Crystal & Space group & System & Theory & Result \\
\hline
Ti-Mo-Al compound TiMoAl$_{6}$ & C2/m & - & WC & density of electronic states g(E) within roughly 0.2 eV on either side of the Fermi level 0.246 states/eV per atom \\
Ga7P2As4Sb & R3m & - & PET-MAD-S 1.6 (machine-learned potential) & atomic volume 22.9 Å3/atom \\
SnSiO$_{4}$ & P312 & -1.5% biaxial strain in the (0001) plane & PBEsol & atomic volume 19.1 Å3/atom \\
V-Pd-Cu compound V$_{2}$PdCu & P4/mmm & - & LDA & density of electronic states g(E) within roughly 0.2 eV on either side of the Fermi level 1.009 states/eV per atom; average v$_{F}$ 3.078 10⁵ m/s \\
NaF2H & R-3m & - & r2SCAN & electron effective mass m* 0.62 m₀ \\
PdCaBN & P4/nmm & - & LDA & calculated band gap E$_{g}$ 0.00 eV \\
In$_{5}$N$_{4}$Sb & R3m & - & MACE-MPA-0 (machine-learned potential) & ΔE$_{f}$ 0.11 eV/atom \\
scandium lithium silver selenide Sc$_{2}$LiAgSe$_{4}$ & Ima2 & - & HSE06 & ΔE$_{f}$ -1.51 eV/atom \\